Q: What does r²SCAN give for Zr₄ScTe₈ (R3̄m)?
A: The magnetization M is 0.00 Bohr magnetons per atom.

Task: estimate the r²SCAN result for Pb₅HgTh₂ (Pbam).
Answer: magnetization M 0.00 Bohr magnetons per atom

Task: estimate the r2SCAN+U result for V₆Mg₂Cu₈BaO₂₆ (Pm).
Answer: magnetization M 0.00 Bohr magnetons per atom

Task: estimate the r²SCAN result for MnHf₃N (Cmcm).
Answer: magnetization M 0.00 Bohr magnetons per atom

Task: estimate the r2SCAN+rVV10 result for Cd8Zn23CrTe32 (P-42m) (remark: the magnetic order is undecided).
Answer: magnetization M 0.06 Bohr magnetons per atom

Task: estimate the r²SCAN result for Sm3InC (Pm-3m) (remark: 4f moments left out).
Answer: magnetization M 0.00 Bohr magnetons per atom

Task: estimate the r²SCAN result for WTaKO₆ (Ima2).
Answer: magnetization M 0.00 Bohr magnetons per atom

Task: estimate the r²SCAN result for Al₂SrAs₂O₇ (R32).
Answer: magnetization M 0.00 Bohr magnetons per atom

Task: estimate the r²SCAN result for Sc₃S₄ (C2/m).
Answer: magnetization M 0.00 Bohr magnetons per atom

Q: What does r²SCAN give for ScK₅O₄ (Pmmn)?
A: The magnetization M is 0.00 Bohr magnetons per atom.

Task: estimate the HSE result for AlGaTi₄N₂ (P6̄m2).
Answer: magnetization M 0.00 Bohr magnetons per atom

Task: estimate the r2SCAN+U result for MnCaNaO₄ (Cmcm).
Answer: magnetization M 0.00 Bohr magnetons per atom

Q: What does r²SCAN give for Ru₃NiP₂ (Pmc2₁)?
A: The magnetization M is 0.00 Bohr magnetons per atom.

Q: What does r²SCAN give for In₇MnCd₈Cs₈F₄₈ (P1̄) (remark: the magnetic order is undecided)?
A: The magnetization M is 0.06 Bohr magnetons per atom.

Q: What does r2SCANh give for ordered GeTe₀.₇₅S₀.₂₅ (P2/c)?
A: The magnetization M is 0.00 Bohr magnetons per atom.

Q: What does r²SCAN give for cubic Ca₃N₂?
A: The magnetization M is 0.00 Bohr magnetons per atom.